First-principles data

crystal; space group; functional; V/N [Å^3/atom]
tetragonal La5Mg4Zn4; I4/m, No. 87; r²SCAN; 26
monoclinic CsBeVTe3; P21/m, No. 11; r2SCAN+rVV10; 31
tetragonal HfPd6Cu; P4/mmm, No. 123; r²SCAN; 15
Sr2VMoO6; P4/mmm; r2SCAN+U; 12
Sc4CoNi2; R-3m; r²SCAN; 17
hexagonal Ti2CTe; P63/mmc, No. 194; r²SCAN; 15
tetragonal Sc4Au5Al; P4/mmm, No. 123; r²SCAN; 19
monoclinic Sn2TaSe6; C2/m, No. 12; r2SCAN+rVV10; 26
CrTi3S6; P-31c; r²SCAN; 18
hexagonal Pr3Ni13B2; P6/mmm, No. 191; r²SCAN; 13
trigonal BaBiPtO6; P312, No. 149; r²SCAN; 16
hexagonal Hf2Co3Ru; P63/mmc, No. 194; r²SCAN; 14